Calculated properties

At the transition-state theory on rev-vdW-DF2//r2SCAN+rVV10 (no better than guessing on published processes) level, the initial uptake of bis(tert-butylimido)bis(dimethylamido)molybdenum after the inhibitor acetylacetone (enol) (100 Pa; a full layer wherever it stays) on bare W(110) versus amorphous Si3N4 with 4.3 NH2 and 4.3 NH per nm² (precursor pressure of 10 Pa) (remark: this method missed its lab check on sticking probabilities; first steps on ideal surfaces, not a film's selectivity; one patch of a glass that a learned potential made; the limits are for a further step that takes 1 s or no time; the slab has a lower form; this approach missed its lab check on selectivity; uptake on W(110) is rough) shows a lower bound on the uptake rate on W(110) relative to that on Si3N4 at 350 °C, as log10 of -31.7 and an upper end of the range of log10(rate on W(110) / rate on Si3N4) for uptake at 350 °C of -29.0.